Q: What does r2SCAN+U give for the (010) surface of iron(III) antimonate [Cmmm] (O termination above FeSbO2)?
A: The moment within spheres of topmost atoms (Fe) is 3.95 μB.

Q: What does r2SCAN meta-GGA give for the (010) surface of vanadium(IV) oxide [Pbca] (O termination above V)?
A: The moment within spheres of topmost atoms (V) is 0.46 μB.

Task: estimate the r2SCAN meta-GGA result for the (010) surface of copper tetraborate [Cmcm] (O termination above 2 B (out of B2O4), Cu, 4 O (out of B2O4) and 2 O).
Answer: moment within spheres of topmost atoms (Cu) 0.69 μB

Task: estimate the r2SCAN+U result for the (01-11) surface of CrGaCu2O4 [P-3m1] (half a plane of Cr termination above O).
Answer: moment within spheres of topmost atoms (Cr) 2.21 μB

Task: estimate the r2SCAN+rVV10 result for the (100) surface of CdEu2As2 [Cmc21] (CdEu2As2 termination above CdEu2As2).
Answer: moment within spheres of topmost atoms (Eu) 6.87 μB

Task: estimate the r2SCAN meta-GGA result for the (111) surface of TiW [Fd-3m] (ending in Ti over W).
Answer: moment within spheres of topmost atoms (Ti) 1.10 μB

Task: estimate the r2SCAN+U+rVV10 result for the (100) surface of C3H9Cl3MnN2O2 [Pca21] (ending in H over H).
Answer: moment within spheres of topmost atoms (Mn) 4.27 μB

Q: What does r2SCAN meta-GGA give for the (010) surface of Co3Ga [Pmmn] (ending in half a plane of Co over CoGa)?
A: The moment within spheres of topmost atoms (Co) is 1.94 μB.

Task: estimate the r2SCAN+U result for the (10-11) surface of α-sodium ferrite [R-3m] (half a plane of Na termination above O).
Answer: moment within spheres of topmost atoms (O) 0.32 μB and moment within spheres of topmost atoms (Fe) 3.87 μB

Task: estimate the r2SCAN meta-GGA result for the (001) surface of CoTiSi [Pnma] (Ti termination above Si).
Answer: moment within spheres of topmost atoms (Co) 1.16 μB

Task: estimate the r2SCAN meta-GGA result for the (111) surface of L12 Pt3Mn (Pt3Mn termination above Pt3Mn).
Answer: moment within spheres of topmost atoms (Mn) 4.25 μB

Q: What does r2SCAN meta-GGA give for the (100) surface of InCoSc2 [P4/mmm] (half a plane of Sc termination above CoIn)?
A: The moment within spheres of topmost atoms (Co) is 0.69 μB.